Computed values

## Ru5GeSi4 (P4/mmm)
r2SCAN results
energy of formation: -0.6 eV/atom

## monoclinic GaInS3 (#9)
WC results
energy of formation: -0.7 eV/atom

## monoclinic BiSn2Au6 (#15)
r2SCAN results
energy of formation: 0.0 eV/atom

## tetragonal GaAlFe2La4C2 (#139)
PBEsol results
energy of formation: -0.2 eV/atom